DFT results

Compound	Symmetry	Functional	Heat of formation [eV/atom]
thallium lead hafnium selenide Tl₂Pb₃HfSe₆	C2/m, #12	r²SCAN+rVV10	-0.81
Mg3Pd2Si	C2/m	DFT-r2SCAN	-0.45
intermetallic La₂ScPd₄Al₃	P-4m2, #115	DFT-r2SCAN	-0.86
francium cadmium arsenide Fr₄CdAs₂	R-3m, #166	r²SCAN+rVV10	-0.49
CsLi₃At₄	Pm, #6	r²SCAN+rVV10	-1.25
Zr4C2Bi	R-3m	DFT-r2SCAN	-0.71
Rb3Na3MgBr8	R-3m	r²SCAN+rVV10	-1.83
thallium gadolinium telluride TlGdTe₂	R-3m, #166	r²SCAN+rVV10	-1.22
intermetallic CaAu₄Zn₂Sn	R-3m, #166	DFT-r2SCAN	-0.35
intermetallic Y₈Al	I4/mmm, #139	DFT-r2SCAN	0.00
Zr10Ga3Bi3	P-62m	DFT-r2SCAN	-0.53
intermetallic Ca₂Cu₁₅Ga₂	R-3m, #166	DFT-r2SCAN	-0.10
C₉H₁₄CdN₃NaO₁₀	P-1, #2	r²SCAN+rVV10	-0.79
CsRbAuSb	P21/m	r²SCAN+rVV10	-0.60
CuAsTeO₆	P-31c, #163	r²SCAN+U	-1.08
C₁₅H₁₃ClO₄	P-1, #2	r²SCAN+rVV10	-0.27